DFT results

bare Cu(100), ordered monolayer of the carboxylic acid C19H38O2 (R-COOH → RCOO* + ½ H2, R = octadecyl), 3.94 molecules per nm², 1 per cell
functional: rev-vdW-DF2
remark: not checked against measurements
reaction energy per molecule (from the uncoated surface and the gas, negative if favourable): -2.41 eV
reaction energy per area (from the uncoated surface and the gas, negative if favourable): -9.5 eV/nm²
work function of the uncoated surface: 4.82 eV